DFT results

Ir in #225, vacancy-mediated jump of one Cr solute atom into an adjacent vacant Ir site, migration path of 2.72 Å, initial-to-final site vector (0, 0.5, 0.5) in crystal coordinates by RPBE (remark: not checked against measurements) → energy barrier 1.61 eV
elementary step CHCHCHCHC* + O* → CHCCHCHC* + OH* on Ru(10-11) by harmonic transition-state theory on optB88-vdW//rev-vdW-DF2 (remark: the same calculation in rev-vdW-DF2 missed its lab check on barriers) → log10 of the forward rate constant in s⁻¹ (200 °C, per site at unit coverages) -3.6, log10 of the forward rate constant in s⁻¹ (300 °C, per site at unit coverages) -0.6, log10 of the forward rate constant in s⁻¹ (400 °C, per site at unit coverages) 1.5, log10 of the backward rate constant in s⁻¹ (300 °C, per site at unit coverages) 3.1